Simulation summary

r²SCAN run on HZO (HfZrO4) (#7), H in an interstitial position adjacent to a Ta substitutional on Hf (H_i–Ta_Hf), orthorhombic (polar), alternately stacked (001) planes of Hf and Zr, defect charge -2, C1 point symmetry finished: d(H–Ta) at the defect = 1.791 Å, total spin magnetic moment = 0 Bohr magnetons
r2SCAN+rVV10 run on rutile-type TiO2 with 2 substitutional Al on the Ti sublattice and 1 vacancy on the O sublattice per 8-formula-unit cell, most energetically favorable configuration examined, (110) film with +1% biaxial misfit strain, symmetry Cm (remark: not checked against measurements) finished: effective co-ordination number of titanium = 5.4, maximum displacement of titanium atoms from their ideal sites = 0.43 Å, maximum displacement of oxygen atoms from their ideal sites = 0.29 Å
LAK on r2SCAN geometries run on amorphous InZnO_x (In/Zn = 1/2), Zn atom (bonded to 5 O at 2.02 to 2.18 Å), melt-quench model no. 1, without defects (remark: such values missed their lab check; a learned potential made the glass) finished: ⁶⁷Zn NMR quadrupolar coupling parameter C_Q = 16.0 MHz
RPBE//rev-vdW-DF2 run on reaction Ru(EtCp)2(g) + 5/2 CH3OH(g) → Ru(s) + 7 C2H4(g) + 5/2 CO(g) (remark: this method missed its lab check, putting depositions too far uphill) finished: electronic energy change of the reaction, ΔE = 4.56 eV, reaction free energy ΔG(T = 200 °C, pi = 1 bar for each gas) = -0.81 eV, reaction free energy ΔG(T = 300 °C, pi = 1 bar for each gas) = -1.80 eV, reaction free energy ΔG(T = 400 °C, pi = 1 bar for each gas) = -2.78 eV
ωB97M-V//ωB97X-D3(BJ) run on gas-phase dissociation AlH3(NMe3)⁺ → AlH2(NMe3) + H⁺ (remark: not checked against measurements) finished: dissociation energy at 0 K = 8.69 eV
rev-vdW-DF2 run on α-cristobalite SiO2(101) with 4.9 single silanols per nm², band of the O-H stretch of OH bonded to Si (2 modes per cell) at the reacting site before the step O-H* + Hf(NEtMe)4 → O-Hf(NEtMe)3* + HNEtMe, 1.6 nm² cell (remark: not checked against measurements) finished: absolute IR intensity A per cell (E-field perpendicular to the surface) = 6.0 km/mol
ωB97X-D3(BJ) run on gaseous SiF(NH2)3⁺, doublet, cation of: triaminofluorosilane finished: Hirshfeld charge of the silicon atom = 0.63 e, Hirshfeld charge of the fluorine atom = -0.15 e, minimum Hirshfeld fragment charge q(NH₂) of one amido ligand = 0.04 e, most positive Hirshfeld partial charge on a single amido (NH₂) ligand = 0.24 e, unpaired spin population on silicon from Hirshfeld analysis = 0.02, unpaired spin population on fluorine from Hirshfeld analysis = 0.00
LAK on r2SCAN geometries run on amorphous InGaZnO4 with a low mass density of 4.75 g cm⁻³, Zn atom (bonded to 4 O; 2.47 Å from the defect) at interstitial H (charge +1; as a hydroxyl; nearest metals Zn at 2.5 Å, In at 2.6 Å, Zn at 2.6 Å, In at 2.8 Å and In at 3.0 Å) (remark: such values missed their lab check; a learned potential made the glass) finished: ⁶⁷Zn NMR quadrupolar coupling parameter C_Q = -23.9 MHz
HSE run on O vacancy near the interface of SiO2 on the polar faces of 4H-SiC, 4.0 Å from interface 1 on the amorphous SiO2 side, Si-face (0001) 4H-SiC/SiO2 interface, bonded to 2 Si atoms (remark: one site in one model; one charge is only metastable; this method missed its lab check) finished: position of the +1/0 charge transition level relative to the valence-band maximum of 4H-SiC = -0.23 eV, depth of the +1/0 charge transition level below the conduction band edge of 4H-SiC = 3.37 eV, (+1/0) charge transition level above the a-SiO2 VBM = 2.10 eV, E_CBM(a-SiO2) − ε(+1/0) = 5.38 eV
r²SCAN run on H at the Mo(110)/α-quartz SiO2(0001) coincidence interface with O-terminated SiO2, interfacial solute density of one atom per 1.19 nm², 17:6 surface cells in coincidence at 4.7°, SiO2 side strained by -0.9% and -4.3% (remark: not checked against measurements; an idealized interface, with no sites tried inside the SiO2; the partner has distorted) finished: solute binding energy at the most stable site relative to an interstitial site in bulk Mo, negative if bound = -1.08 eV
DD-PBE0 on HSE06 geometries run on rutile germanium dioxide, Ge vacancy defect (Vac_Ge), charge -2, spin 1, about Ci symmetry, nucleus: Ge with 6 O at 1.87 to 1.94 Å, 3.27 Å from the atom with the most spin, mean of 2 alike finished: e²qQ/h of ⁷³Ge = 17.6 MHz, ∫(ρ↑ − ρ↓) dV over the atom's Voronoi cell = -0.001 electrons
r²SCAN run on Al7BN8 (Cm), interstitial Mg, an ordered alloy (remark: a lower state may be missing; the guest may have taken a host atom's site) finished: number of unpaired electrons in the +1 charge state = 1, number of unpaired electrons in the 0 charge state = 0.0, Mg local moment for q = +1 (PAW sphere) = 0.01 Bohr magnetons